First-principles data

gaseous ZnH(SiMe3), name: hydrido(trimethylsilyl)zinc by binary-encounter-Bethe (BEB) theory on G0W0 levels//ωB97X-D3(BJ) (remark: not checked against measurements) => electron energy at the peak of the ionization cross section 70 eV
amorphous In-Zn oxide (In:Zn = 2:1), In atom (bonded to 5 O; 3.99 Å from the defect) at two interstitial H from a split H2 (charge 0; as one H on metal and a hydroxyl; the metals nearest to either H are Zn at 1.7 Å, In at 2.1 Å, In at 2.6 Å, In at 2.8 Å and In at 2.9 Å) by HSE06 on r²SCAN geometries (remark: such values missed their lab check, which had only other elements; a learned potential made the glass) => quadrupole coupling C_Q of ¹¹⁵In -213 MHz
fragmentation of surface-bound SiIOCH(CH₃)₂ into surface-bound CH₃CH(CH₃)O and SiI on the Si-terminated (021) plane of C49-type TiSi₂ (a shortest, b longest) by r²SCAN+rVV10//rev-vdW-DF2 (remark: not checked against measurements) => reaction energy (each species adsorbed separately) -0.73 eV
CF3COOH adsorbed on bare monoclinic HfO2(-111), coverage 0.76 per nm², intact by r²SCAN+rVV10 (remark: at best metastable, as a reacted form is lower in r2SCAN+rVV10; a bond of the surface opens) => net Bader charge on the adsorbate -0.17 e, vacuum level shift on adsorption 0.41 eV
(110)-oriented silicon in which every top surface atom carries one F atom, etch step (*Si)SiF3 + H2O(g) → *SiH + SiF3(OH)(g) (H2O breaking the last Si-Si back bond; once the site has reacted with 2 F2), 1.25 nm² slab model by HSE06-D3(BJ)//r²SCAN+rVV10 (remark: not checked against measurements) => adsorption energy before reaction (negative if bound) -0.20 eV
α-cristobalite SiO2(101) with 4.9 single silanols per nm², band of the O-H stretch of hydrogen-bonded OH bonded to Ge (the higher in wavenumber of 2 such; one mode per cell) at the reacting site before the step Ge-O-H* + HfCl4 → Ge-O-HfCl3* + HCl (earlier: GeCl4 binds at O-H and loses Cl as HCl, then H2O replaces the grafted group's Cl with OH, releasing HCl (three times)), 1.6 nm² cell by r²SCAN+rVV10 (remark: such values missed their lab check in r2SCAN+rVV10; rough for a hydrogen-bonded group) => anharmonic wavenumber (Morse estimate) 3286 cm-1
reaction Cu(Me-amd)* → Cu* + Me-amd* on Al-terminated θ-CuAl2(001) precovered with 6.2 C2H5 per nm², 1.46 nm² cell, Me-amd: N,N'-dimethylacetamidinate by harmonic transition-state theory on r²SCAN+rVV10//rev-vdW-DF2 (remark: the same calculation in rev-vdW-DF2 missed its lab check on clean surfaces' barriers; the layer has a lower arrangement that the search missed; the barrier may be far too high, as the path may not begin at the reactant's lowest pose; the saddle has no imaginary mode on a rigid slab; the surface itself rearranges; may be too fast, as any rise to the separated fragments isn't counted) => log10 of the reaction probability per collision from the gas (300 °C, if the layer doesn't block it) 0.0
CH2C(CH2)NC adsorbed on Ni-terminated δ-Ni2Si(100) (axes b < a < c) precovered with 8.6 SiCl per nm², 1.05 nm² cell by optB88-vdW//rev-vdW-DF2 (remark: the same calculation in rev-vdW-DF2 missed its lab check on clean surfaces; the layer has a lower arrangement that the search missed; it binds differently on the clean surface) => change in adsorption energy from the clean surface (positive if weaker) 3.19 eV
the reaction Mo(CH2CHCHCH2)3* → Mo(CH2CHCHCH2)2(CH2CHCCH2)* + H* on Mo(110) precovered with 1.7 CH2CHCHCH2 per nm², 1.75 nm² cell by rev-vdW-DF2 (remark: this method missed its lab check on clean surfaces' barriers; the clean surface was searched harder than the layer) => energy of the transition state less that on the clean surface, both relative to the gas 2.57 eV
Al8SbAs7 in F-43m, interstitial Ni, an ordered alloy by r²SCAN with HSE06 band edges (remark: a lower state may be missing; such peaks were too low in GaN) => emission peak if radiative (electron capture at charge +1) 0.99 eV
Pd₂Al₃ in No. 164, freestanding 1.03-nm-thick (0001)-oriented thin film, 10-atomic-layer slab, both surfaces Al-terminated, unrelaxed spacing of 1.02 Å to the subsurface Pd layer, T = 300 K, transport along [11̄00] by DFT (r2SCAN) (remark: not checked against measurements) => ballistic conductance per width (Fermi level shifted by -0.2 eV) 7.55 G₀/nm, ballistic conductance per width (Fermi level shifted by -0.1 eV) 6.84 G₀/nm, ballistic conductance per width (Fermi level shifted by +0.1 eV) 6.88 G₀/nm, ballistic conductance per width (Fermi level shifted by +0.2 eV) 6.88 G₀/nm
VN (vanadium nitride) in No. 187, rhodium impurity atoms dissolved, chemical potentials bounded by the elemental phases or spontaneous vacancy formation, competing compounds not considered by DFT (r2SCAN) (remark: this method missed its lab check) => equilibrium activation energy of diffusion by V vacancies, from its most stable site (V-rich) 6.76 eV, equilibrium activation energy of diffusion by V vacancies, from its most stable site (N-rich) 4.05 eV